{"compound": "Mg4Pd3Cd", "space_group": "R-3m", "method": "optB88-vdW", "DOS near EF (about ±0.2 eV) [states/eV per atom]": 0.349}
{"compound": "Nb2Mo2AgCu3", "space_group": "P4mm", "system": "-0.8% biaxial strain in the (001) plane", "method": "DFT (PBEsol)", "DOS near EF (about ±0.2 eV) [states/eV per atom]": 0.797, "strain-induced change in total energy [meV atom⁻¹]": 2.128, "mean biaxial stress (tension positive) [GPa]": -2.488}
{"compound": "La2BiAs", "space_group": "P4/mmm", "system": "at 0.5 GPa", "method": "HSE06 hybrid DFT", "DOS near EF (about ±0.2 eV) [states/eV per atom]": 0.054}
{"compound": "TiVO4", "space_group": "I-4m2", "method": "DFT (PBEsol)", "DOS near EF (about ±0.2 eV) [states/eV per atom]": 0.516, "spin polarization near the Fermi level [%]": 89.13, "largest single-site spin moment (m_max) [μB]": 0.900}
{"compound": "V2MoGe", "space_group": "Ama2", "method": "DFT-LDA", "DOS near EF (about ±0.2 eV) [states/eV per atom]": 0.718}
{"compound": "Ti2Nb7", "space_group": "C2/m", "system": "at 2 GPa", "method": "r2SCAN meta-GGA", "DOS near EF (about ±0.2 eV) [states/eV per atom]": 1.444, "G_Hill [GPa]": 32.80, "Young's modulus (Voigt–Reuss–Hill average) [GPa]": 92.28, "ν (Hill average)": 0.407, "longitudinal wave velocity of the polycrystalline aggregate [km s⁻¹]": 5.165, "polycrystalline shear wave velocity [km s⁻¹]": 2.047}
{"compound": "Fe5Al3", "space_group": "Im-3m", "method": "DFT-LDA", "DOS near EF (about ±0.2 eV) [states/eV per atom]": 0.927, "spin polarization near the Fermi level [%]": -39.83, "largest single-site spin moment (m_max) [μB]": 2.062, "MAE per atom (> 0 for easy axis) [meV atom⁻¹]": 0.000, "magnetocrystalline anisotropy energy density (positive for an easy axis) [MJ/m³]": 0.000, "orbital contribution to the magnetic moment of the most magnetic element [μB]": 0.030}
{"compound": "NiCo3", "space_group": "P4/mmm", "method": "DFT (PBEsol)", "remark": "doubtful", "DOS near EF (about ±0.2 eV) [states/eV per atom]": 1.312}
{"compound": "PtPd2Ni6", "space_group": "C2/m", "method": "BEEF-vdW", "DOS near EF (about ±0.2 eV) [states/eV per atom]": 1.538, "spin polarization near the Fermi level [%]": -75.61, "largest single-site spin moment (m_max) [μB]": 0.734}
{"compound": "Pt3Cu5", "space_group": "Cmmm", "method": "HISS", "DOS near EF (about ±0.2 eV) [states/eV per atom]": 0.323}
{"compound": "MnPt4Zn3", "space_group": "Pmmm", "method": "r2SCAN meta-GGA", "DOS near EF (about ±0.2 eV) [states/eV per atom]": 0.218, "spin polarization near the Fermi level [%]": -10.46, "largest single-site spin moment (m_max) [μB]": 4.177}
{"compound": "Nb2Cr2CN2", "space_group": "Imm2", "method": "r2SCAN+rVV10", "DOS near EF (about ±0.2 eV) [states/eV per atom]": 0.324, "spin polarization near the Fermi level [%]": -19.00, "largest single-site spin moment (m_max) [μB]": 2.442}